compound & system & method & remark & binding energy E_b of the silicon 2p3/2 level with respect to the vacuum level of the surface without adsorbates (calibrated to one measured line) [eV] \\
\hline
non-crystalline InGaZnO4 carrying 6.9 OH per nm² of surface & Si atom (in Cl2HSi; bonded to H and 2 Cl, and to O of the surface) of reacted SiHCl3 (split into Cl2HSi (on O) and Cl (on Ga)), coverage 0.86 per nm² & PBEsol ΔSCF on r2SCAN+rVV10 geometries & its lab check passed, but had no case like this; one small patch, and a learned potential made the glass; the surface is metastable, as it has a lower form; other products may be lower & 107.68 \\